DFT results

Crystal  Space group  Case  Theory  Remark  Result
(0 1 0) Y2PtSi surface  Amm2  9.9 Å slab  PBEsol  -  density of states within about 0.2 eV of the Fermi level 0.887 states/eV per atom
La3Ni2Ge2  Immm  -  HISS  -  density of states within about 0.2 eV of the Fermi level 0.560 states/eV per atom
(10-11) W6Fe7 μ phase surface  -  4.0 Å slab  r2SCAN  -  density of states within about 0.2 eV of the Fermi level 0.726 states/eV per atom; spin polarisation near the Fermi level -24.75 %; largest spin moment on one atom 3.110 μB
WMo2ReSe8  Pm  2D form, 1-layer  rVV10  -  density of states within about 0.2 eV of the Fermi level 0.558 states/eV per atom
LaNiGe  P6_3/mmc  -  r2SCAN+rVV10  -  density of states within about 0.2 eV of the Fermi level 1.010 states/eV per atom
gallium monoxide  -  (110)-oriented slab, t ≈ 9 Å, outermost Ga atoms replaced with In  N12  doubtful: a missing or small moment may come from starting with too little spin, or none  density of states within about 0.2 eV of the Fermi level 0.369 states/eV per atom
(11-20) Zr2WVC4 surface  R3m  4.7 Å slab  r2SCAN  -  density of states within about 0.2 eV of the Fermi level 0.416 states/eV per atom
(0 0 1) GdRu2B2 surface  Fddd  9.7 Å slab  HSE06  -  density of states within about 0.2 eV of the Fermi level 0.145 states/eV per atom; spin polarisation near the Fermi level 6.23 %; largest spin moment on one atom 7.069 μB
(1 1 0) V8Co surface  I4/mmm  12.3 Å slab  r2SCAN+rVV10  -  density of states within about 0.2 eV of the Fermi level 1.080 states/eV per atom
Nb5Pt4Cu  P4/mmm  (110) surface, 3.9 Å film  PBEsol  doubtful  density of states within about 0.2 eV of the Fermi level 1.204 states/eV per atom
In2CoNiSb2  R3m  -  HSE06  -  density of states within about 0.2 eV of the Fermi level 0.219 states/eV per atom
Nb8Pt  -  (110) film, about 14 Å thick, with Ta for the outermost Nb  vdW-DF-cx  -  density of states within about 0.2 eV of the Fermi level 0.954 states/eV per atom
(0 0 1) AuZn surface  P2_13  10.0 Å slab  HSE06  -  density of states within about 0.2 eV of the Fermi level 0.259 states/eV per atom
L12 MgPt3  -  -  r2SCAN  -  density of states within about 0.2 eV of the Fermi level 0.853 states/eV per atom; mean Fermi velocity 4.641 10⁵ m/s
(0 1 0) Zr2Ti2C3 surface  C2/m  8.1 Å slab  PBEsol  -  density of states within about 0.2 eV of the Fermi level 0.687 states/eV per atom
(0 1 0) In2Te surface  Cmcm  12.9 Å slab  HSE06  -  density of states within about 0.2 eV of the Fermi level 0.287 states/eV per atom